First-principles data

At the DFT-HSE06 level, a neutral vacancy on the beryllium sublattice (V_Be) (12-fold site) in Be12Mo (space group I4/mmm, No. 139) (52-atom simulation cell) shows a near-Fermi-level density of states (DOS, window half-width ≈ 0.4 eV) of 0.136 states/eV per atom.

According to DFT-PBEsol, cobalt replacing iridium (Co_Ir) in D019 MoIr3 (site fraction 1/18) has a substitution energy of 0.41 eV.

At the HISS level, a (100)-oriented surface of BaRh2GaAs (space group I4mm, No. 107) (thickness t = 6.3 Å) shows a workfunction of 3.77 eV.

According to DFT-r2SCAN, CsKZn2As2 (space group P-3m1, No. 164) has a lattice parameter a of 4.228 Å and a unit cell dimension c of 11.03 Å.

At the DFT-r2SCAN level, a (110)-oriented surface of TiW8 (space group I4/mmm, No. 139) (thickness t = 20.1 Å) shows a calculated VBM–CBM gap of 0.00 eV.

According to DFT-r2SCAN, Co3Cu3Al8 (space group P-1, No. 2) has a lattice parameter a of 4.048 Å, a lattice constant b of 6.388 Å and a unit cell dimension c of 8.126 Å.

According to DFT-HSE06, Cs3Ag3AsP (space group R3m, No. 160) has a ρ of 5.149 g cm⁻³, a nearest-neighbor distance averaged over all atoms of 2.956 Å, a lattice parameter a of 6.502 Å, a unit cell dimension c of 21.89 Å, an avg. distance from P to its 3 NNs of 2.449 Å and an avg. distance from As to its 3 NNs of 2.546 Å.

At the DFT-HSE06 level, Mo3IrPt2 (space group P2/m) (remark: doubtful: it includes the strain energy of another functional's geometry) shows an enthalpy of formation of -0.38 eV atom⁻¹.

At the DFT-HSE06 level, neutral antisite tellurium on the selenium sublattice (Te_Se) in Rb3NbSe3Te (space group R3m, No. 160) (32-site supercell, all Δμ = 0 relative to the elemental phases) shows an E_f of 0.66 eV.

According to DFT-r2SCAN, FeCuSb2O6 (space group R3, No. 146) (remark: doubtful: a reported test of magnetic order or of stability may not show what is said of it) has a total magnetic moment per atom of 0.50 μ_B/atom.

At the DFT-HSE06 level, europium replacing potassium (Eu_K) in tetragonal KNbO3 (25% Eu doping) shows a calculated widest DOS gap near the Fermi level E_F of 2.375 eV and a calculated E_LUMO − E_HOMO of 0.000 eV.

According to PET-OMat-S (machine-learned potential), Na3Ag3Mn3Te5S (space group P3, No. 143) (long dopant–dopant distance) (remark: not the ground state) has a pair interaction energy E_int (negative values indicate attraction) of -0.049 eV.

At the DFT-r2SCAN level, ordered GaAs0.5Sb0.5 (space group Pmn2_1, No. 31) shows an atomic volume of 25.7 Å^3/atom.

At the MACE-MPA-0 (machine-learned potential) level, a (11-20)-oriented surface of rhombohedral PrAlO3 (thickness t = 5.3 Å) shows a surface formation energy of 1.15 J/m2.

At the DFT-r2SCAN level, Fe2Co3Pt4 (space group C2/m, No. 12) shows a near-Fermi-level density of states (DOS, window half-width ≈ 0.2 eV) of 0.521 states/eV per atom, a spin polarization P close to the Fermi level of -53.52 % and a maximum local spin moment of 3.327 Bohr magnetons.

According to PET-OMat-S (machine-learned potential), silver replacing iron (Ag_Fe) (next to 4 B, 8 Co, 1 Fe and 2 Ni) in Fe3Co4NiB4 (space group Cmm2, No. 35) (site fraction 1/9) has a substitution energy of 2.46 eV.